Simulation summary

We ran r2SCAN+rVV10 on a surface Ru atom (bonded to 9 Ru, and to C of the adsorbate; level with the adsorbate-free surface's top heavy atom; one of 4 alike) beside reacted Pt(MeCp)Me3 (split into C2H6Pt (on Ru), C6H7 (on Ru) and CH3 (on Ru)) on bare Ru(0001) (coverage 0.99 per nm²) (remark: other products may be lower) and found that its shortest Ru–Ru bond length is 2.54 Å, its largest bonded Ru–Ru distance is 2.75 Å and its d(Ru–C_ads) is 2.34 Å.